[r2SCAN+rVV10 and r2SCAN] ZnPSeS2 (space group C2/m): mean longitudinal polar phonon = 24 meV
[r2SCAN + spin-orbit coupling] benitoite-type KMgP3O9, hole carriers: Seebeck coefficient at 300 K (doping 1e+18 per cm³) = 707 μV/K, Seebeck coefficient at 300 K (doping 1e+19 per cm³) = 509 μV/K, Seebeck coefficient at 300 K (doping 1e+20 per cm³) = 310 μV/K, Seebeck coefficient at 300 K (doping 1e+21 per cm³) = 116 μV/K
[r²SCAN] rhombohedral In3Ga2F9 (space group No. 167) (remark: has imaginary modes; without LO-TO splitting): top optical phonon = 552 cm⁻¹
[r2SCAN + spin-orbit coupling] hexagonal DyCuGe (space group No. 186) (remark: The undoped crystal's own electrons and holes change the coefficient by 10 μV/K or more up to 10²¹ per cm³ at 300 K, up to 10²¹ at 600 K and up to 10²¹ at 900 K, and the second set's often at heavier doping and lower temperature too. Those values, of which some even have their sign reversed, hang on the overlap, and on giving electrons and holes the same relaxation time. r2SCAN can close a real gap. In the DFT code and without spin-orbit coupling, HSE06 gives these bands no gap): undoped Seebeck coefficient (a, 300 K) = -21 μV/K, undoped Seebeck coefficient (a, 600 K) = -34 μV/K, undoped Seebeck coefficient (a, 900 K) = -36 μV/K, undoped Seebeck coefficient (c, 300 K) = 8 μV/K, undoped Seebeck coefficient (c, 600 K) = 13 μV/K, undoped Seebeck coefficient (c, 900 K) = 11 μV/K